{"compound": "RuCoP2", "space_group": "P21/m", "method": "DFT (r2SCAN)", "volume [Å³ per atom]": 12.5}
{"compound": "CuIr3La2P4", "space_group": "P-4m2", "method": "DFT (r2SCAN)", "volume [Å³ per atom]": 17.1}
{"compound": "PuInSrCl6", "space_group": "P-31c", "method": "r²SCAN+U", "volume [Å³ per atom]": 34.5}
{"compound": "Mg2Ir", "space_group": "I4/mmm", "method": "DFT (r2SCAN)", "volume [Å³ per atom]": 16.5}
{"compound": "Zn2PtCo", "space_group": "P4/mmm", "method": "DFT (r2SCAN)", "volume [Å³ per atom]": 13.3}
{"compound": "La3SiTe2", "space_group": "Immm", "method": "r²SCAN+rVV10", "volume [Å³ per atom]": 32.8}
{"compound": "Cs2Au2Hg", "space_group": "C2/c", "method": "DFT (r2SCAN)", "volume [Å³ per atom]": 36.5}
{"compound": "Ag4Sc3Si4", "space_group": "Immm", "method": "DFT (r2SCAN)", "volume [Å³ per atom]": 18.0}
{"compound": "Ag2RaGeSe4", "space_group": "I222", "method": "r²SCAN+rVV10", "volume [Å³ per atom]": 27.3}
{"compound": "HoErY2N4", "space_group": "P2/m", "method": "DFT (r2SCAN)", "volume [Å³ per atom]": 14.4}
{"compound": "Al2PdMg", "space_group": "Cmcm", "method": "DFT (r2SCAN)", "volume [Å³ per atom]": 17.1}
{"compound": "IrPd2Te4", "space_group": "C2/m", "method": "DFT (r2SCAN)", "volume [Å³ per atom]": 23.0}